DFT results

Au2 Cd1 Sr1 (R-3m, no. 166) (at the lattice parameters of SrAu2In) was studied in SCAN, where its mean density of states in a window of roughly ±0.2 eV centred on E_F equals 0.378 states/eV per atom and its mean Fermi velocity ⟨v_F⟩ equals 8.621 10⁵ m/s.
Ge5 S1 Se3 Te1 (R3m, no. 160) was studied in HSE06, where its calculated lowest direct bandgap equals 0.941 eV.